Computed values

orthorhombic S3SmYb [No. 63]; r²SCAN; net moment without the 4f moments of Sm 0.00 μB per formula unit
trigonal GdO2SSm [No. 156]; r²SCAN; net moment without the 4f moments of Sm 0.00 μB per formula unit